DFT results

Calculations on Sc2ZnAl3 in #25 with r2SCAN yield a mean Bader charge on scandium atoms of 1.38 e, a mean Bader charge on zinc atoms of -1.51 e and a mean Bader charge on aluminum atoms of -0.42 e.
With r2SCAN, we obtain for Ag2RuO4 in #12 a mean Bader charge on silver atoms of 0.75 e, a mean Bader charge on ruthenium atoms of 2.13 e and a mean Bader charge on oxygen atoms of -0.91 e.
Calculations on NaLaUS4 in #74 with r²SCAN+rVV10 yield a number of 3p electrons per sulfur atom in filled states of 4.6 and a centroid of the occupied S 3p PDOS (E_VBM = 0) of -3.15 eV.
Calculations on Y2NiAu in #11 with r2SCAN yield a plasma energy ħω_p of 3.91 eV, an rms band velocity at the Fermi level of 4.63 ×10⁵ m/s, a bulk resistivity × electron mean free path of 16.0 ×10⁻¹⁶ Ω m², a lowest plasma frequency ω_p of 2.97 eV, a highest plasma frequency ω_p in any direction of 4.50 eV and a resistivity scaling figure of merit ρλ for the best axis of 12.4 ×10⁻¹⁶ Ω m².
With r2SCAN, we obtain for MgRhZn in #74 an E_f of -0.4 eV per atom.
Calculations on Nb12In3Sb in #47 with r2SCAN yield a theoretical fundamental gap including spin–orbit effects of 0.00 eV.
Calculations on C10H20O7 in #2 with r²SCAN + SOC yield a spin-orbit-induced spin splitting in the valence band of 0.00 meV, a valence-band spin-splitting coefficient α of 0.00 eV Å, a spin-orbit-induced spin splitting in the conduction band of 0.00 meV and a conduction band spin splitting parameter α_c of 0.00 eV Å.
With r²SCAN+rVV10, we obtain for Ba2Sb2Te in #139 a reflectance trough wavelength of 490 nm and a dip reflectance of 21 %.
Calculations on Mg2Pd5Au in #139 with r2SCAN yield a reflectivity for light of wavelength 450 nm of 59 %, a reflectivity for light of wavelength 550 nm of 55 %, a reflectivity for light of wavelength 633 nm of 57 % and a reflectivity for light of wavelength 650 nm of 57 %.
Calculations on K2NaCuCl5 in #36 with r²SCAN+U+rVV10 yield a total magnetic moment per atom of 0.0 μ_B/atom.
With r2SCAN, we obtain for La3Pd4Ga2 in #12 a C46 of 3.0 GPa.
Calculations on CsReCl4 in #40 with r²SCAN+rVV10 yield an energy above the hull (EAH) of 56 meV per atom, a cohesive energy of 3.77 eV per atom, a ρ_calc of 4.42 g/cc and a formation energy with SOC of -1.426 eV per atom.